bare NiSi(010), in the setting Pnma, whose b is the shortest axis, surface Ni atom (bonded to 4 Si, and to S of the adsorbate; 0.1 Å above the adsorbate-free surface's top heavy atom) beside intact adsorbed COS, coverage 0.89 per nm²
functional: RPBE ΔSCF on r2SCAN+rVV10 geometries
remark: its lab check passed, but had no case like this; the thin slab distorts; the surface is metastable, as it has a lower form; its calibration, in a metal, may not carry over
Ni 2p3/2 XPS peak position on a Fermi-referenced binding-energy scale calibrated with one measured line: 852.91 eV

clean NiAl(110), surface Ni atom (bonded to 6 Al and 4 Ni, and to Ti of the adsorbate; 0.3 Å below the adsorbate-free surface's top heavy atom) beside intact adsorbed Ti(OMe)4, coverage 1.08 per nm²
functional: RPBE ΔSCF on r2SCAN+rVV10 geometries
remark: its lab check passed, but had no case like this
Ni 2p3/2 XPS peak position on a Fermi-referenced binding-energy scale calibrated with one measured line: 853.33 eV
binding energy offset of the nickel 2p3/2 photoemission peak from the substrate's own peak: 0.46 eV